When Lu$_{3}$ScO$_{6}$ (C2/m) is calculated with r2SCAN, the volumetric mass density is 7.59 g/cm^3 and the cohesive energy is 7.05 eV atom⁻¹. We ran HSE06 on BaTi$_{5}$O$_{11}$ (P2$_{1}$/c) and found that its calculated minimum direct band gap is 4.29 eV. We ran r2SCAN on RbNi$_{2}$B$_{2}$ (Cmcm) and found that its surface energy of the most stable facet and termination is 0.31 J/m^2 and its WF of the most easily formed facet in its most stable termination is 2.78 eV. We ran r2SCAN on MoCoSi (Pnma) and found that its ΔE$_{f}$ is -0.4 eV atom⁻¹. When Na$_{2}$Sb$_{2}$HTe$_{2}$O$_{12}$F (Imm2) is calculated with r2SCAN, the volumetric mass density is 4.79 g/cm^3 and the cohesive energy is 3.92 eV atom⁻¹. When the (11-20) surface of rhombohedral LaAlO3 (R-3c) is calculated with r2SCAN (remark: about 1.3 eV less on a face of like energy), the semilocal EA is 2.26 eV and the IE (semilocal DFT) is 6.78 eV. When SrLaPrCo$_{2}$ThO$_{8}$ (Cm) is calculated with HSE06 (remark: 4f moments left out), the total magnetic moment per atom is 0.0 μ_B/atom. When ZrIrSb (F-43m) is calculated with r2SCAN+rVV10, the ΔE$_{f}$ is -1.1 eV atom⁻¹.